| Compound | Symmetry | Case | Method | Remark | Result |
|---|---|---|---|---|---|
| LiPtH2 | P4/mmm, #123 | - | phonons alone in PBEsol, at 300 K | - | mean free path of electrons at 300 K 20.3 nm |
| As3Se4I | R3m, #160 | - | PBE+D3 | - | net moment 0.00 μB/atom |
| K4ZnAs2 | R-3m, #166 | - | HSE06 | - | calculated least direct gap 1.49 eV |
| defect chalcopyrite CdAl2Te4 | - | - | r²SCAN+rVV10, averaged at 300 K | - | mean hole mass 0.81 mₑ |
| SrAl2SiO6 | Cmcm, #63 | - | r²SCAN | - | energy of formation -3.19 eV/atom |
| MgZn12 | C2/m, #12 | - | r²SCAN | - | density 6.86 g/cm³; energy above competing phases 51 meV/atom; cohesive energy 1.48 eV/atom; states at Fermi level 0.25 per eV per atom |
| LiScS2 | P3m1, #156 | - | HSE06 | - | calculated band gap 2.95 eV |
| beryllium titanate | R3c, #161 | temperature: 600 | Boltzmann equation in r²SCAN | - | mean lattice thermal conductivity in r2SCAN at 600 K 4 W/(m K) |
| Na3LiWO5 | P-1, #2 | - | r²SCAN | - | density 4.98 g/cm³; energy above competing phases -2 meV/atom; cohesive energy 4.93 eV/atom |
| Li7Ba2Au | Amm2, #38 | - | GGA-PBEsol | - | net moment 0.00 μB/atom |
| ThCo2H6 | P6/mmm | - | GGA-PBEsol | the magnetic order is undecided | net moment 0.11 μB/atom |
| Au2Al | Pnma, #62 | - | r²SCAN | - | density 14.14 g/cm³; cohesive energy 3.80 eV/atom; states at Fermi level 0.20 per eV per atom |